wurtzite ZnO in P63mc, As on O's site, charge +1, spin 1, about C1 symmetry, nucleus: Zn with 3 O at 1.93 to 1.94 Å and 1 As at 2.47 Å, 2.47 Å from the atom with the most spin by PBEsol on HSE06 geometries -> ⁶⁷Zn electric quadrupole coupling e²qQ/h 38.1 MHz, spin density integrated over the atom's Voronoi cell 0.087 electrons